Simulation summary

Q: What does r2SCAN with semicore states give for an O atom (bonded to 2 In and 2 Zn at 1.91 to 2.26 Å) in amorphous InGaZnO4 (cooled at 3 K/ps) (defect-free, quenched sample 8) (remark: such values missed their lab check; a learned potential made the glass)?
A: The ¹⁷O quadrupole coupling C_Q (eQV_zz/h) is -1.78 MHz.